Calculated properties

* adsorbate-free Rh (111) facet, surface Rh atom (bonded to H and 9 Rh; level with the adsorbate-free surface's top heavy atom; one of 6 alike) beside reacted SiH3(NMe2) (split into C2H6NSi (on Rh) and 3 × H (on Rh)), adsorbed at an areal density of 1.01/nm²: r²SCAN ΔSCF on r²SCAN+rVV10 geometries (remark: its lab check passed, but had no case like this; other products may be lower) Rh 3d5/2 BE (vs. E_F, one-point calibration to experiment) 306.83 eV, ΔBE(Rh 3d5/2) vs. the substrate peak -0.39 eV, Rh 3d5/2 core-level shift excluding final-state screening, relative to the same line of the substrate -0.44 eV, final-state term of ΔE_B(Rh 3d5/2) relative to the substrate peak 0.05 eV